First-principles data

Task: estimate the r2SCAN+rVV10 result for BaAu2P4 (space group Fddd).
Answer: theoretical density 6.86 g/cm³ and atomization energy per atom 4.00 eV/atom

Q: What does r2SCAN meta-GGA give for Ba5Cu42P10 (space group P4/mmm)?
A: The theoretical density is 7.16 g/cm³, the energy relative to competing phases is 35 meV atom⁻¹, the atomization energy per atom is 3.91 eV/atom and the Fermi-level density of states is 0.39 per eV per atom.

Task: estimate the r2SCAN meta-GGA result for KLiBi2 (space group P4/mmm).
Answer: theoretical density 6.67 g/cm³, energy relative to competing phases 98 meV atom⁻¹ and Fermi-level density of states 0.34 per eV per atom

Task: estimate the r2SCAN meta-GGA result for CsNbN2 (space group I-42d).
Answer: theoretical density 4.98 g/cm³, energy relative to competing phases -237 meV atom⁻¹ and atomization energy per atom 5.18 eV/atom

Task: estimate the r2SCAN meta-GGA result for Sr2Ru2Ge (space group Immm).
Answer: theoretical density 6.53 g/cm³, energy relative to competing phases 278 meV atom⁻¹, atomization energy per atom 4.12 eV/atom and Fermi-level density of states 0.48 per eV per atom

Task: estimate the r2SCAN+rVV10 result for MoTeO6 (space group R-3).
Answer: theoretical density 5.64 g/cm³, energy relative to competing phases 53 meV atom⁻¹ and atomization energy per atom 4.70 eV/atom

Q: What does r2SCAN+rVV10 give for CsNb2ReSe6 (space group P-6)?
A: The theoretical density is 5.89 g/cm³ and the atomization energy per atom is 4.89 eV/atom.

Q: What does r2SCAN meta-GGA give for CsPbPO4 (space group Pnma)?
A: The theoretical density is 5.63 g/cm³, the energy relative to competing phases is -38 meV atom⁻¹ and the atomization energy per atom is 4.82 eV/atom.

Task: estimate the r2SCAN meta-GGA result for CaTaN2 (space group P63/mmc).
Answer: theoretical density 8.64 g/cm³, atomization energy per atom 6.28 eV/atom and Fermi-level density of states 0.281 per eV per atom

Task: estimate the r2SCAN meta-GGA result for RaGaH3 (space group R3m).
Answer: theoretical density 5.99 g/cm³, atomization energy per atom 2.50 eV/atom and Fermi-level density of states 0.016 per eV per atom

Task: estimate the r2SCAN+D4 result for BiSiTe3 (space group R-3).
Answer: theoretical density 6.05 g/cm³ and energy relative to competing phases -52 meV atom⁻¹

Task: estimate the r2SCAN+rVV10 result for LaIr3B2 (space group P6/mmm).
Answer: theoretical density 14.82 g/cm³, energy relative to competing phases 29 meV atom⁻¹, atomization energy per atom 7.31 eV/atom and Fermi-level density of states 0.31 per eV per atom

Q: What does r2SCAN+rVV10 give for Zr2GeSiTe2 (space group P-4m2)?
A: The theoretical density is 6.60 g/cm³, the energy relative to competing phases is 4 meV atom⁻¹, the atomization energy per atom is 5.22 eV/atom and the Fermi-level density of states is 0.19 per eV per atom.

Task: estimate the r2SCAN+D3 result for XeCl2 (space group Ibam).
Answer: theoretical density 2.81 g/cm³ and energy relative to competing phases 19 meV atom⁻¹

Task: estimate the r2SCAN+rVV10 result for Ba(IO3)(NO3) (space group Pmn21).
Answer: theoretical density 4.00 g/cm³, energy relative to competing phases 73 meV atom⁻¹ and atomization energy per atom 3.98 eV/atom

Task: estimate the optB86b-vdW result for HgB4N4 (space group P-6m2).
Answer: theoretical density 3.43 g/cm³ and energy relative to competing phases 63 meV atom⁻¹